Computed values

Task: estimate the hybrid DFT (HSE06) result for Cu-site Co in CuPd$_{2}$Mg (C2/m) (sublattice concentration 1/8).
Answer: density of electronic states g(E) within roughly 0.4 eV on either side of the Fermi level 0.173 states/eV per atom, spin polarization ratio near the Fermi energy -1.20 %, net spin magnetization integrated over the cell 2.221 Bohr magnetons and largest on-site spin moment 2.148 Bohr magnetons

Q: What does hybrid DFT (HSE06) give for a neutral Pt monovacancy (site 1 of 5) in BiPt$_{12}$Mg$_{3}$ (P4/mmm) (cell size N$_{atoms}$ = 32)?
A: The density of electronic states g(E) within roughly 0.4 eV on either side of the Fermi level is 0.545 states/eV per atom.

Task: estimate the hybrid DFT (HSE06) result for W substituting for Zr (site 2 of 3) in Hf5Zr3C8 (P3m1) (1 in 9).
Answer: density of electronic states g(E) within roughly 0.4 eV on either side of the Fermi level 0.230 states/eV per atom

Task: estimate the hybrid DFT (HSE06) result for a neutral Ca vacancy (17-fold site) in Ca3Mg3In8 (C2/m) (28-atom cell).
Answer: density of electronic states g(E) within roughly 0.4 eV on either side of the Fermi level 0.296 states/eV per atom